Calculated properties

Task: estimate the r2SCAN molecular dynamics result for a recoiling N atom in BN [No. 216] (E_PKA = 29.7 eV, one run, T = 0 K, 184 atoms, CN = 4 (B), initial velocity ≈3° off [110] and 33° off the PKA→bonded neighbor vector, impact parameter b = 0.1 Å to N 2.5 Å ahead).
Answer: time of maximum E_pot 20.8 fs, distance of the primary knock-on atom (PKA) from its initial position when the potential energy is highest 1.98 angstrom, minimum B–B distance reached in the cell 1.91 angstrom, d_min(B–N) reached in the cell 1.09 angstrom and minimum N–N distance reached in the cell 1.23 angstrom

Q: What does DD-PBE0 on HSE06 geometries give for Cu on Si's site in 3C-SiC [F-43m] (3C polytype, charge -2, spin 1/2, about C1 symmetry, nucleus: Cu with 4 C at 2.01 to 2.04 Å, part of the defect and with the most spin)?
A: The net unpaired spin inside the atomic Voronoi polyhedron is 0.403 electrons.

Q: What does r2SCAN+rVV10 give for the band of the rock of CH3 bonded to Si (the highest in wavenumber of 3 such; 3 modes per cell) at the reacting site after the step O-H* + SiMe3(NMe2) → O-SiMe3* + HNMe2 on trimethylsilylated α-cristobalite SiO₂(101) (2.4 OSiMe3/nm², 2.4 OH/nm²) (computational cell 1.6 nm² in area) (remark: such values missed their lab check in r2SCAN+rVV10; one of several forms of this termination; the product may have lower forms)?
A: The intensity-weighted band center in the harmonic approximation is 859 1/cm and the harmonic wavenumber after deuteration (H → D) is 750 1/cm.

Task: estimate the r2SCAN+rVV10 result for the etch step (*As)(*Br)InBr2 → the surface without it + InBr3(g) (InBr3 leaving; once the site has reacted with 3 Br2) on adsorbate-free InAs(110) (periodic surface cell, 1.57 nm² in area) (remark: not checked against measurements; a lower path may exist; no saddle was found).
Answer: activation energy 1.43 eV

Q: What does PBEsol ΔSCF on r2SCAN+rVV10 geometries give for a surface Hf atom (bonded to 6 O, and to O of the adsorbate; 1.2 Å below the adsorbate-free surface's top heavy atom) beside reacted tBuOH (split into C4H9O (on Hf) and H (on O)) on bare (-111) surface of monoclinic HfO₂ (coverage = 0.76/nm2) (remark: its lab check passed, but had no case like this; its calibration, in a metal, may not carry over; other products may be lower; less sure for a transition metal in a compound)?
A: The Hf 4f7/2 core-level binding energy (CLBE, from the surface's pre-adsorption vacuum level, aligned to one measured peak) is 20.87 eV.

Q: What does HISS give for a selenium atom occupying an oxygen lattice site (SeO) in monoclinic O₂Zr [No. 14] (oxygen site having 3 zirconium neighbours, mean distance 2.09 Å, excess of spin-up over spin-down worth 0 μB at charge +2 and 1 μB at charge +1, charge +2 relaxed to a metastable form) (remark: it has rearranged away from the named sites; one charge is never the lowest (negative U); such values missed their lab check)?
A: The reorganisation energy λ for q = +2, starting at the q = +1 equilibrium geometry is 2.22 eV, the Huang–Rhys factor in charge state +2, starting from the geometry of charge state +1 is 53, the effective vibrational energy ħΩ of the charge +2 state along the +2/+1 configuration coordinate is 39 meV, the reorganisation energy λ for q = +1, starting at the q = +2 equilibrium geometry is 2.07 eV, the Huang–Rhys factor in charge state +1, starting from the geometry of charge state +2 is 78 and the effective vibrational energy ħΩ of the charge +1 state along the +2/+1 configuration coordinate is 24 meV.

Task: estimate the hybrid DFT (HSE06) result for a regular Si-Si bond near the interface of SiO2 on relaxed Si0.25Ge0.75(001) (1.3 Å into the Si0.25Ge0.75 from interface 2, at a site bonded to 1 Ge + 2 O + 1 Si) (remark: one site in one model).
Answer: total spin magnetic moment (q = 0) 0.00 Bohr magnetons and shortest distance across the site, Si-Si (charge state 0) 2.34 Å

Task: estimate the transition-state theory on r2SCAN+rVV10 result for the etch step F2(g) → F (on a further Ge) + F (on its neighbour Si and the site's own Ge), with the surface's Si-Ge (the named bond) parted (the first reaction of F2 near the Ge-Si back bond of (*Si)2(*SiF)GeF) on Si₀.₅Ge₀.₅(100) (2×1) reconstruction with one F on each atom of the dimers (near the site: one Si atom starts bonded to Si at 2.35, Ge at 2.39, Ge at 2.40, Ge at 2.40 Å, 1.22 nm² cell) (remark: this method missed its lab check on barriers; another bond may react more easily; one random arrangement of the alloy).
Answer: log10 of the gas-surface reaction rate per open site in s⁻¹ at 1 Torr and 600 °C, gas phase as the initial state 4.4

Task: estimate the DFT (r2SCAN) result for a zinc atom occupying a titanium lattice site (ZnTi) in rhombohedral BaO₃Ti.
Answer: Bader charge of the Zn atom in charge state 0 1.36 e and Bader charge of the Zn atom in charge state -2 1.37 e

Task: estimate the hybrid DFT (HSE06) result for a chlorine atom occupying an oxygen lattice site neighboring a chlorine atom occupying an oxygen lattice site (ClO–ClO) in alpha-Al₂O₃ [No. 167] (charge +1, spin 1/2, about C1 symmetry, nucleus: O with 4 Al at 1.87 to 1.97 Å, 2.61 Å from the atom with the most spin) (remark: this charge is never the stable one).
Answer: p-projected spin magnetization within the atom's PAW sphere 0.053 electrons

Q: What does collision-limit rate theory on CCSD(T)//ωB97X-D3(BJ) give for the exchange reaction HfH₂(CH₃O)₂(g) + BH₃(g) → HfH₃(CH₃O)(g) + BH₂OCH₃(g) (remark: not checked against measurements; no saddle was found, and the real rate may be far lower; the pair may be trapped as a complex)?
A: The upper bound on log10(k∞/cm³ molecule⁻¹ s⁻¹) at 100 °C is -17.8, the upper bound on log10(k∞/cm³ molecule⁻¹ s⁻¹) at 200 °C is -16.0, the upper bound on log10(k∞/cm³ molecule⁻¹ s⁻¹) at 300 °C is -14.8 and the upper bound on log10(k∞/cm³ molecule⁻¹ s⁻¹) at 400 °C is -13.9.

Q: What does HSE06+D3(BJ) give for interstitial O near the interface of amorphous Al2O3 on monolayer MoS2 (5.5 Å into the amorphous Al2O3 from interface 1, bonded to 2 Al + 1 O at charge +1, bonded to 3 Al at charge -2, Fermi level at the VBM of monolayer MoS2, against O2 molecules) (remark: one site in one model; its depth differs with its charge; not checked against measurements)?
A: The defect formation energy in charge state -1 is 1.59 eV.

Task: estimate the DFT (r2SCAN) result for substitutional S on a Si site at the tetragonal MoSi₂(110)/bcc Ta(110) coincidence interface (Si site, d = 1.2 Å from interface, 1.06 nm²/solute atom, surface cells 3:7, twist θ = 24.7°, ε(Ta) = 1.4% and -3.1%) (remark: not checked against measurements; an idealized interface, with no sites tried inside the Ta).
Answer: ΔE_seg from a substitutional site in bulk MoSi₂ (negative = attractive) -1.07 eV

Task: estimate the hybrid DFT (HSE06) result for Ga substituting for Si near the SiO₂/GaN interfaces on both polar faces (interface 2 between GaN (N face, (000-1)) and amorphous SiO₂, 2.0 Å into the SiO₂, mixed site with 1 N and 3 O neighbours) (remark: one site in one model; this method missed its lab check; includes rebonding).
Answer: vertical CTL from q = 0 to q = -1 with respect to the GaN VBM 2.18 eV, structural relaxation energy after vertical charging, q = 0 to q = -1 1.05 eV, vertical CTL from q = -1 to q = 0 with respect to the GaN VBM 0.09 eV, structural relaxation energy after vertical charging, q = -1 to q = 0 1.05 eV and ΔQ between the relaxed geometries of charge states 0 and -1 9.0 amu^½ Å

Task: estimate the HISS result for magnesium substituting for gallium near the interface of amorphous Al₂O₃ on amorphous InGaZnO₄ (layer: amorphous InGaZnO₄, distance from interface 2: 0.2 Å, bonded atoms: 5 O) (remark: one site in one model; involves a charge at which the stack's own anions bond to each other; the same calculation in HSE06 missed its lab check).
Answer: effective Hubbard correlation energy U of the defect at charge 0 -0.41 eV

Task: estimate the r2SCAN on HSE06 geometries result for a manganese atom occupying a titanium lattice site (MnTi) in anatase O₂Ti [No. 141] (charge +1, spin 2, about Cs symmetry, nucleus: O with 1 Mn at 1.90 Å and 2 Ti at 1.94 to 1.99 Å, 1.9 Å from the atom with the most spin) (remark: a lower, rearranged state exists; a state with opposed spins is lower; the ground state is unsure).
Answer: ¹⁷O quadrupole coupling constant 2.65 MHz and net unpaired spin inside the atomic Voronoi polyhedron 0.034 electrons

Task: estimate the harmonic transition-state theory on optB88-vdW//rev-vdW-DF2 result for CNH₂* dissociation to CNH* + H* at the (111) surface of platinum (remark: the same calculation in rev-vdW-DF2 missed its lab check on barriers).
Answer: log10 of the forward rate constant in s⁻¹ at 200 °C -1.8, log10 of the forward rate constant in s⁻¹ at 300 °C 0.7, log10 of the forward rate constant in s⁻¹ at 400 °C 2.4 and log10 of the backward rate constant in site⁻¹ s⁻¹ at 300 °C and unit coverages 4.3

Task: estimate the PBEsol ΔSCF on HSE06 geometries result for an As atom (bonded to 1 Al at 2.43 Å and 3 Ga at 2.45 to 2.46 Å; 4.0 Å from the defect's centre; 4.9 Å into the Al0.25Ga0.75As from the interface) at Ga on As's site (charge 0; spin moment 2 μB; 4.9 Å into the Al0.25Ga0.75As from the interface) in a stack of pseudomorphic Al0.25Ga0.75As on GaAs(001) (remark: atoms' shifts narrowly missed their lab check; one small model of the interface; the alloy is an ordered stand-in; includes this model's interface dipole).
Answer: initial-state term of the As 3d XPS chemical shift, measured from the mean peak position within the GaAs layer of the defect-free model -0.23 eV and ΔEB(As 3d), final-state component, referred to the average line inside the GaAs in the defect-free structure 0.02 eV

Task: estimate the HSE06-D3(BJ) on r2SCAN+rVV10 geometries result for a single P atom on free-standing monolayer 1H-WS₂ with two S vacancies, one per face, as close together as possible (remark: r2SCAN+rVV10 missed the one such barrier measured; bonds of the sheet break open; only between two bound sites, not for getting free; leaving the opening costs more; partly strain, at r2SCAN+rVV10's lattice constant).
Answer: Ea for sheet penetration from the landing site 2.36 eV

Task: estimate the r2SCAN molecular dynamics result for the recoil ejection of Cl from the surface of a-InGaZnO₄ with OH (reconstructed) + 3.4 HCl nm⁻² (outward normal impulse on an outermost chlorine atom bound to 1 surface zinc atom, recoil energy 5.656 eV, one trajectory in a 1.16 nm² simulation cell at 0 K) (remark: the fragment may still share charge with the slab where its flight was stopped; a learned potential made the glass).
Answer: Cl kinetic energy perpendicular to the surface at 10.3 fs 5.18 eV, Cl kinetic energy perpendicular to the surface at 19.3 fs 4.41 eV, Cl kinetic energy perpendicular to the surface at 29.8 fs 3.54 eV, Cl kinetic energy perpendicular to the surface at 41.8 fs 2.74 eV, Cl kinetic energy perpendicular to the surface at 56.8 fs 2.04 eV and Cl kinetic energy perpendicular to the surface at 71.8 fs 1.57 eV

Task: estimate the DFT (r2SCAN) result for a Ga atom (bonded to 5 O; 3.31 Å from the defect) at an O vacancy with one H 3.9 Å away (charge -1; as H on metal; the missing O was bonded to 2 Ga and 2 Zn; the metals nearest to the vacant site are Ga at 1.4 Å, Ga at 1.7 Å, Ga at 2.1 Å, Ga at 3.0 Å and Ga at 3.6 Å) in amorphous Ga-Zn oxide (Ga:Zn = 5:1) (remark: such values missed their lab check; a learned potential made the glass; metals trap two of the electrons).
Answer: nuclear quadrupole coupling constant C_Q of ⁷¹Ga -30.8 MHz and quadrupolar asymmetry parameter ηQ 0.82

Task: estimate the optB86b-vdW on r2SCAN geometries result for bismuth diffusing by the vacancy mechanism in CNTi₂ [No. 141] (ordered-alloy cell, substitutional defect at Ti as a complex with a Ti monovacancy) (remark: not checked against measurements; activation energies built on it missed their lab check).
Answer: activation energy for migration in three dimensions 4.23 eV

Q: What does DFT (PBEsol) give for sulfur hopping between interstitial positions in wurtzite OZn [No. 186] (path: the lowest for long-range travel within one plane, charge +2) (remark: not checked against measurements)?
A: The activation barrier for hopping is 0.75 eV.

Q: What does HSE06 on r2SCAN geometries give for an O atom (bonded to 2 In and 2 Zn; 2.81 Å from the defect) at an O vacancy holding two H (charge 0; as two H on metals; the missing O was bonded to 2 In and 2 Zn; nearest metals Zn at 2.1 Å, In at 2.3 Å, In at 2.5 Å, In at 3.0 Å and Zn at 3.3 Å) in a-InZnO (In:Zn = 2:1) (remark: such values missed their lab check; a learned potential made the glass; includes a lasting rearrangement of the glass; the sign means little, as η is near 1)?
A: The C_Q(¹⁷O) is -2.95 MHz.

Task: estimate the r2SCAN-D4//rev-vdW-DF2 result for solid Bi(C7H14NS2)3 (C7H14NS2 has SMILES CCCCN(CC)C(=S)[S-]) (molecular crystal, space group P-1, Z = 2 in the primitive cell) (remark: the same calculation in rev-vdW-DF2 missed its lab check on differences between like compounds; melting and decomposition are ignored; this method overstates metal-organics' vapor pressures, on average over tenfold; a very soft mode may overstate the entropy and pressure).
Answer: log10 VP (Pa, 25 °C) -17.6, log10 VP (Pa, 350 °C) 3.2, log10 VP (Pa, 400 °C) 4.6, log10 VP (Pa, 450 °C) 5.7 and sublimation point at 1 Torr 591 K

Task: estimate the B3LYP-D4/C-PCM result for the 1st TS of In-N scission in InN wet etching (etchant H₃PO₄, water solvent, cluster model In(OH)₂(H₂O)-NHIn(OH)₂(H₂O)) (3 further explicit waters, etchant at 1 mol/L, a path on which the metal first binds the new group; at this point: In-O forms).
Answer: modulus of the imaginary frequency ωi 71 1/cm, In-O distance (forming bond) 2.813 angstrom and entering group–reaction centre–leaving group angle 79 degrees

Task: estimate the r2SCAN+rVV10 result for the etch step I(g) → I (on its neighbour Ge), with the surface's Ge-Ge (the named bond) parted, which frees GeI3 (the first reaction of I• near the Ge-Ge back bond of (*Ge)GeI3) on Ge(111) terminated with one H per outermost Ge atom (periodic surface cell, 1.25 nm² in area).
Answer: length of the newly formed Ge-I bond in the product 2.61 angstrom

Q: What does DFT (r2SCAN) give for a Zn atom (bonded to 4 O; 3.02 Å from the defect) at an O vacancy (charge 0; the missing O was bonded to 4 Zn; nearest metals Zn at 1.6 Å, Zn at 1.9 Å, Zn at 1.9 Å, Zn at 3.0 Å and In at 3.6 Å) in amorphous In-Ga-Zn oxide (In:Ga:Zn = 1:1:4) (remark: not checked against measurements; a learned potential made the glass; with the core hole its sign may differ)?
A: The ΔEB(Zn 1s, initial state) with respect to the pristine-film Zn average is -0.09 eV and the change in the atom's initial-state Zn 1s binding energy on introducing the defect is -0.03 eV.

Task: estimate the DFT (r2SCAN) result for substitutional beryllium neighboring substitutional tin (BeC–SnC) in diamond (C) (charge-state-specific ground-state geometry).
Answer: lowest principal value of the elastic dipole tensor for q = -1, EF = E_VBM (positive = expansive) 37.9 eV, intermediate principal double-force moment of the defect (elastic dipole, positive = expansive), charge -1, Fermi level at the top of the valence band 58.3 eV and largest principal value of the elastic dipole tensor in charge state -1 with the Fermi level at the VBM (positive for lattice expansion) 58.3 eV

Task: estimate the PBEsol on HSE06 geometries result for Sn on Ga's site next to Zn on Ga's site in beta-Ga2O3 [C2/m] (charge +1, spin 1/2, on the Ga site with 4 O at a mean 1.84 Å and the Ga site with 6 O at a mean 2.00 Å, about Cs symmetry, nucleus: Ga with 6 O at 1.92 to 2.08 Å, 2.05 Å from the atom with the most spin, mean of 2 alike).
Answer: CQ(⁶⁹Ga) 10.7 MHz and net unpaired spin inside the atomic Voronoi polyhedron -0.005 electrons

Task: estimate the rev-vdW-DF2 result for WCl5 adsorbed on Si-terminated tetragonal WSi2(112) precovered with 6.4 Cl per nm² (1.24 nm² cell) (remark: this method missed its lab check on clean surfaces; the surface itself rearranges; the layer has a lower arrangement that the search missed; may include a further rebuilding of the surface; it binds differently on the clean surface).
Answer: E_ads − E_ads(clean surface), positive if weaker 2.30 eV

Task: estimate the HSE06 on r2SCAN geometries result for an O atom (bonded to 4 Zn; 2.56 Å from the defect) at an O vacancy holding two H (charge 0; as two H on metals; the missing O was bonded to 1 In and 3 Zn; nearest metals In at 2.0 Å, Zn at 2.1 Å, Zn at 2.1 Å, Zn at 2.3 Å and In at 3.3 Å) in a-InZnO (In:Zn = 1:3) (remark: such values missed their lab check; a learned potential made the glass).
Answer: C_Q(¹⁷O) 2.34 MHz